First-principles data

Compound & Space group & experiment & Functional & Result \\
\hline
Ga(HF$_{2}$)F$_{2}$ & P2$_{1}$/c & - & r²SCAN+rVV10 & enthalpy of formation -2.50 eV atom⁻¹ \\
CaCl$_{2}$F$_{8}$ & C2/m & - & HSE06 hybrid DFT & computed direct gap E$_{g}$^dir 5.13 eV \\
iron oxide Fe$_{2}$O$_{3}$ & Cmc2$_{1}$ & Fe2O3 (α, haematite, corundum type, R-3c): formation enthalpy -822 kJ/mol (298 K) & HSE06 hybrid DFT & enthalpy of formation -1.69 eV atom⁻¹ \\
Be$_{4}$Te$_{3}$Se & P$\bar{4}$m2 & - & r2SCAN meta-GGA & shear modulus G 45 GPa; modulus of elasticity 110 GPa \\